Calculated properties

| compound | system | theory | remark | reaction barrier measured from the adsorbed reactant [eV] |
|---|---|---|---|---|
| reaction Ru(EtCp)(dmpd)* → Ru(cyclo[C(CHCH3)CHCHCHCH])(dmpd)* + H* on Ru(0001) precovered with 0.6 (EtCp) per nm² | 1.59 nm² cell, dmpd: 2,4-dimethylpentadienyl | RPBE//rev-vdW-DF2 | the reactant is unbound in this method, so this means little | 0.90 |
| decomposition of adsorbed SiH3SiH2 to adsorbed SiH3 and adsorbed SiH2 on the Mo(321) surface | - | optB88-vdW//rev-vdW-DF2 | the same calculation in rev-vdW-DF2 missed its lab check; an adsorbate has partly split; the barrier may be far too high, as the path may not begin at the reactant's lowest pose | 0.62 |